DFT results

[PBEsol] orthorhombic CaYb [#59], under uniaxial strain of -2.25% in the [100] direction: longest distance from Ca to its first shell of neighbours = 3.825 Å, mean transverse strain = 0.606 %